Simulation summary

* clean InN(000-1)-2×2 with In adatoms, reaction InCH3(g) → InCH3* (adsorption of a growth species), 1.30 nm² cell: HSE06-D3(BJ)//r2SCAN+rVV10 (remark: not checked against measurements; a bond of the slab itself opens) adsorption energy (negative if bound) -3.76 eV
* clean InAs(001)-β2(2×4), reaction Sb2(g) → Sb2* (adsorption of a growth species), 2.96 nm² cell: HSE06-D3(BJ)//r2SCAN+rVV10 (remark: not checked against measurements) adsorption energy (negative if bound) -2.25 eV
* atomic phosphorus on Pd(100), P coverage 1.6 atoms/nm², lowest-energy site: BEEF-vdW on rescaled rev-vdW-DF2 geometries (remark: the same calculation in rev-vdW-DF2 missed its lab check on pure metals) adsorption energy (P taken from gaseous PH3 minus 3/2 H2, negative if exothermic) -2.59 eV
* bare InP(111)A(2×2) slab, reaction GaCH3(g) → GaCH3* (adsorption of a growth species), in-plane supercell area 1.80 nm²: RPBE//r2SCAN+rVV10 (remark: not checked against measurements) adsorption energy (negative if bound) -1.48 eV
* single H2O molecule on free-standing graphene with a 6-atom ring vacancy: HSE06-D3(BJ) on r2SCAN+rVV10 geometries (remark: r2SCAN+rVV10 missed its lab check on the few such cases measured; the molecule can also react with the sheet) adsorption energy (in its physisorption well, negative if bound) -0.211 eV
* atomic S on the ferromagnetic Ni(111) surface, S coverage 2.1 atoms/nm², lowest-energy site: BEEF-vdW on rescaled rev-vdW-DF2 geometries (remark: the same calculation in rev-vdW-DF2 missed its lab check on pure metals) adsorption energy (S taken from gaseous H2S minus H2, negative if exothermic) -1.85 eV
* GaAs(110) surface without adsorbates, reaction P2(g) → P2* (adsorption of a growth species), in-plane supercell area 1.35 nm²: r2SCAN+rVV10 (remark: not checked against measurements) adsorption energy (negative if bound) -1.05 eV